Simulation summary

compound & system & theory & remark & electric quadrupole coupling constant C_Q of the O-17 nucleus [MHz] & electric-field-gradient (EFG) asymmetry η \\
\hline
amorphous gallium-zinc oxide (1:1 Ga:Zn) & O atom (bonded to 2 Ga and 1 Zn; 3.49 Å from the defect) at an O vacancy holding one H (charge +1; as H on metal; the missing O was bonded to 2 Ga and 1 Zn; nearest metals Ga at 1.8 Å, Zn at 2.0 Å, Ga at 3.1 Å, Ga at 3.5 Å and Zn at 3.6 Å) & DFT (r2SCAN) & such values missed their lab check; a learned potential made the glass & 6.13 & 0.41 \\
amorphous indium-zinc oxide (1:2 In:Zn) & O atom (bonded to 1 In and 3 Zn; 3.66 Å from the defect) at an O vacancy (charge +2; the missing O was bonded to 2 In and 2 Zn; nearest metals Zn at 2.2 Å, In at 2.5 Å, Zn at 2.6 Å, In at 2.6 Å and Zn at 3.3 Å) & DFT (r2SCAN) & such values missed their lab check; a learned potential made the glass & 1.96 & 0.19 \\